Simulation summary

compound & space group & case & method & remark & result \\
\hline
α-PbO$_2$-type TiO$_2$ with 1 Al and 1 Sb both substituting for Ti per 8 formula units & - & lowest arrangement found, stress-free, space group C2 & r²SCAN+rVV10 & not checked against measurements; the α-PbO2-type cell's phonons weren't tested & mean bond length of Al 1.919 Å; effective coordination number of Al 5.8; mean bond length of Ti 1.945 Å; effective coordination number of Ti 5.7; mean bond length of Sb 1.981 Å; effective coordination number of Sb 6 \\
TiN (titanium nitride) & Fm$\bar{3}$m, cubic & unsupported (100) film with a thickness of 0.64 nm, made, 3 atomic layers, with 5.6 N atoms/nm² adsorbed in an ordered layer on the top face, 300 K, current along [001] & PBEsol on rescaled r²SCAN geometries & not checked against measurements & ballistic conductance per width 6.96 G₀/nm; ballistic conductance per cross-sectional area 0.855 ×10¹⁵ S/m²; ratio to the bulk's ballistic conductance per area 0.755; ratio to the bulk's conductivity (at the same constant relaxation time) 0.575; ratio to the clean film's ballistic conductance (along the same crystal direction) 0.789 \\
ion-pair dissociation of gaseous Ni(OAc) into Ni⁺ and OAc⁻ by electron impact & - & - & B2GP-PLYP-D3(BJ)//ωB97X-D3(BJ) & not checked against measurements & thermochemical threshold energy at 0 K 8.45 eV \\
Co substituting for Al at the Σ5 (310)[001] symmetric tilt grain boundary in NiAl with the CsCl structure & - & most stable site, one solute atom per 0.78 nm² & r2SCAN & - & shortest Co-Al distance from the solute 2.37 Å; shortest Co-Ni distance from the solute 2.47 Å; Hirshfeld magnetic moment of the Co solute 1.76 μB; Voronoi volume of the Co solute 13.0 Å³ \\
Hf(OiPr)4 adsorbed on β-Si3N4(0001) with 6.0 NH2 and 6.0 NH per nm² & - & coverage 0.67 per nm², intact & HSE06-D3//r²SCAN+rVV10 & not checked against measurements; counts from the monomer, though the vapour can be largely dimers & adsorption energy (negative if bound) -1.49 eV \\
c-boron arsenide & - & P on the B site, neutral, 1e20 defects/cm³ & HSE06 (partly with r²SCAN force constants) + T-matrix and Boltzmann transport & the same calculation in r2SCAN missed its lab check; rough, as its electronic state depends on the k-points; the force constants are rough & mean phonon-defect scattering rate from the force-constant change alone (1.5 THz) 12 ns⁻¹; mean phonon-defect scattering rate from the force-constant change alone (2 THz) 230 ns⁻¹; mean phonon-defect scattering rate from the force-constant change alone (3 THz) 170 ns⁻¹; mean phonon-defect scattering rate from the force-constant change alone (4 THz) 75 ns⁻¹; mean phonon-defect scattering rate from the force-constant change alone (6 THz) 68 ns⁻¹; mean phonon-defect scattering rate from the force-constant change alone (8 THz) 65 ns⁻¹ \\
Cu(100) clean surface & - & reaction MoO2Cl2 → MoO2Cl* + Cl* (dissociative adsorption), 1.01 nm² cell & transition-state theory on r²SCAN+rVV10 & this method missed its lab check on barriers & log10 of the rate constant of crossing the barrier in s⁻¹ (from the adsorbed state, 100 °C) 11.0; log10 of the rate constant of crossing the barrier in s⁻¹ (from the adsorbed state, 200 °C) 11.3; log10 of the rate constant of crossing the barrier in s⁻¹ (from the adsorbed state, 300 °C) 11.6; log10 of the rate constant of crossing the barrier in s⁻¹ (from the adsorbed state, 400 °C) 11.7 \\
reaction Ir(CH2CHCHCH2)(Cp)* + O* → Ir(CH2CHCCH2)(Cp)* + OH* on Ir(111) & - & - & r²SCAN+rVV10//rev-vdW-DF2 & this method puts whole depositions too far uphill & reaction energy (each species adsorbed separately) -3.17 eV \\
O atom loss from gas-phase IrOF$_3$⁻ to give IrF$_3$⁻ & - & - & ωB97M-V//ωB97X-D3(BJ) & not checked against measurements; unsure, as CCSD(T) disagrees; a ground state's spin is unsure & dissociation energy at 0 K 4.96 eV \\
reaction BH$_2$(NCO)(g) + e⁻ → BH$_2$⁺(g) + NCO⁻(g) + e⁻ & - & - & B2GP-PLYP-D3(BJ)//ωB97X-D3(BJ) & not checked against measurements & thermochemical threshold energy at 0 K 10.56 eV \\
Sb_ad on free-standing ML 2H-WSe$_2$ & - & - & r²SCAN+rVV10 & not checked against measurements & formation energy when neutral (from solid Sb) 2.54 eV \\
amorphous InGaZnO$_4$ (a-InGaZnO$_4$) & - & In atom (bonded to 6 O; 3.67 Å from the defect) at interstitial H (charge -1; as H on metal; nearest metals In at 1.9 Å, Zn at 2.1 Å, Ga at 2.1 Å, Zn at 2.3 Å and In at 3.1 Å) & LAK on r²SCAN geometries & such values missed their lab check, which had only other elements; a learned potential made the glass; usually not the lowest form at this charge & quadrupole coupling C_Q of ¹¹⁵In -237 MHz \\
zinc-blende aluminum phosphide & F$\bar{4}$3m, cubic & Ge on the P site, charge -1, no free-carrier scattering, 1e20 defects/cm³ & PBEsol (partly with r²SCAN force constants) + T-matrix and Boltzmann transport & the same calculation in r2SCAN missed its lab check on dopants that give free carriers & lattice thermal conductivity at 300 K (with only the defect's mass change) 55.9 W/(m K) \\
gas-phase ion-pair formation e⁻ + GaH(NMe2) → GaH⁺ + NMe2⁻ + e⁻ & - & - & PBE0-D3(BJ)//ωB97X-D3(BJ) & not checked against measurements & thermochemical threshold energy at 0 K 9.59 eV \\
net reaction Mo(C$_6$H$_6$)$_2$(gas) + 12 HCOOH(gas) → Mo(solid) + 24 CO(gas) + 18 H$_2$(gas) & - & - & rev-vdW-DF2 & this method missed its lab check, putting depositions too far uphill & electronic reaction energy 28.21 eV; reaction free energy with each gas at 1 bar (200 °C) 3.94 eV; reaction free energy with each gas at 1 bar (300 °C) -0.13 eV; reaction free energy with each gas at 1 bar (400 °C) -4.22 eV \\
anatase TiO$_2$ (001) (bulk I41/amd, free-standing slab, 8 cation layers) & - & bare & r²SCAN+rVV10 & not checked against measurements; the k-mesh can miss a band edge & ionisation energy (mean of both faces) 6.82 eV; electron affinity (mean of both faces) 4.66 eV; computed band gap (counting any surface states) 2.16 eV \\